Computed values

Compound & Space group & Method & V/N [Å³/atom] \\
\hline
Ba4CaZn & P4/mmm & DFT (PBEsol) & 46 \\
BaPt2As & Fddd, No. 70 & r2SCAN+D3(BJ) & 27 \\
PtCuGa4 & P4/mmm, No. 123 & DFT (PBEsol) & 17 \\
RbAgHgTe2 & C2/m, No. 12 & DFT (PBEsol) & 34 \\